Calculated properties

HISS run on rhombohedral InGaNAs in #160 finished: calculated band gap = 0.00 eV
HSE06 run on triclinic LaCoN3 (lanthanum cobalt nitride) in #2 (remark: doubtful: the k-points may have missed a band edge, or a crossing of bands) finished: calculated band gap = 1.57 eV
PET-OMat-S (machine-learned potential) run on Ru2PdNi3GeSi2 in Amm2 finished: cell volume per atom = 12.7 Å³ per atom
HSE06 run on trigonal intermetallic Pt7Pd2(0001) in #162, thickness t = 13.5 Å finished: calculated band gap = 0.00 eV
r²SCAN run on orthorhombic KNOF2(100) in #62, thickness t = 3.4 Å finished: average nearest-neighbor distance = 1.707 Å, geometric slab thickness excluding atomic radii = 2.220 Å, shortest interatomic distance d_min = 1.134 Å
HISS+SOC run on monoclinic HgWO4 (mercury tungsten oxide) in #15 finished: calculated largest spacing between adjacent energy levels near the Fermi level = 4.438 eV, calculated E_LUMO − E_HOMO = 4.438 eV
PBEsol run on rhombohedral intermetallic Ta2Nb5(0001) in #166, thickness t = 6.6 Å finished: DOS within ~0.2 eV of E_F = 1.075 states/eV per atom
r2SCAN+SOC run on hexagonal intermetallic Sc3Ru2IrAl3 in #189 finished: formation enthalpy = -0.75 eV per atom
optB86b-vdW run on HfGeO4 in I41/amd (remark: doubtful: it includes the strain energy of another functional's geometry) finished: formation enthalpy = -2.75 eV per atom
r2SCAN+rVV10 run on monoclinic Si4SeS3 in #5 finished: cell volume per atom = 24.5 Å³ per atom
PBE0 run on monoclinic Cd4S3Te in #8 finished: calculated band gap = 1.34 eV
HSE06 run on tetragonal intermetallic MgFe4Sn6 in #121 finished: net magnetic moment μ = 0.92 Bohr magnetons per atom
LDA run on hexagonal intermetallic Mn3Ni(10-10) in #194, thickness t = 4.3 Å (remark: doubtful: it includes the strain energy of another functional's geometry) finished: surface energy per unit area = 3.56 J/m^2
HSE12 run on rhombohedral La2ZnVO6 (lanthanum zinc vanadium oxide) in #148, (11-20) face, thickness t = 11.1 Å (remark: doubtful: the result may have an error that comes from the set-up or the analysis) finished: largest single-site spin moment (m_max) = 0.828 Bohr magnetons
BLYP run on WFe2Al in P4/mmm, (110) surface, 16.1 Å film (remark: doubtful: it includes the strain energy of another functional's geometry) finished: surface energy per unit area = 1.72 J/m^2
PBEsol run on triclinic Nb6WC2N5 in #1, neutral N vacancy defect (VN) (site 5 of 5), relative to the pure elements, supercell of 28 atoms finished: E_f = 4.31 eV